DFT results

Calculations on one impact of a neutral 50 eV Ne atom on bare Si(100), with buckled dimers (p(2×2)) (incident along the normal, on a line that passes 1.79 Å from Si at the top and 0.84 Å from Si 1.4 Å below the top, slab at 0 K, depths below the host's highest atom, negative above it) with r2SCAN molecular dynamics (remark: one trajectory, not a mean) yield a projectile depth in the 17.9 fs snapshot of 0.84 angstrom, a projectile depth in the 19.4 fs snapshot of 1.08 angstrom, a projectile depth in the 47.3 fs snapshot of 2.66 angstrom, a projectile depth in the 101.3 fs snapshot of 5.21 angstrom, a projectile depth in the 299.3 fs snapshot of 3.40 angstrom and a projectile depth in the 542.3 fs snapshot of 3.46 angstrom.